Simulation summary

Ga vacancy near the Al2O3/In0.5Ga0.5As(001) (As-terminated) interface, at 8.3 Å into In0.5Ga0.5As off interface 1, the As-terminated In0.5Ga0.5As (001) upper face bordering Al2O3, with bonds to 4 As by TASK (remark: one site in one model; shallow levels aren't counted; the defect moves or rebonds away from this site) -> stable charge with the Fermi level at the VBM of In0.5Ga0.5As 1 e, stable charge with the Fermi level at the CBM of In0.5Ga0.5As -3 e